Computed values

| compound | system | theory | complex binding energy (As_{Si}• + N_{i}• -> (As_{Si}–N_{i})••, isolated defects minus complex) [eV] | complex binding energy (As_{Si}• + N_{i}′ -> (As_{Si}–N_{i})×, isolated defects minus complex) [eV] |
|---|---|---|---|---|
| c-Si | arsenic–nitrogen complex (As_{Si}–N_{i}) | r2SCAN meta-GGA | -0.17 | 0.79 |